{"compound": "B2 zirconium mononitride", "method": "r2SCAN", "ρ [g/cm³]": 7.73, "E_coh [eV/atom]": 6.26, "N(EF) [per eV per atom]": 0.55, "expt.": "ZrN (Fm-3m): density 7 g/cm³ (ceramic, true specific gravity), cohesive energy 335 kcal/mol"}